First-principles data

We ran rev-vdW-DF2 on Mn in place of one Mo atom 0.7 Å below the Mo(111) surface and found that its vertical position of Mn above the clean surface's outermost atoms is -0.92 Å, its off-site displacement of Mn is 0.19 Å, its distance from the manganese atom to its nearest molybdenum neighbor is 2.46 Å, its AIM atomic charge q_Mn is -0.24 e, its change in the slab's magnetic moment is 0.1 Bohr magnetons and its maximum host-atom displacement is 0.14 Å.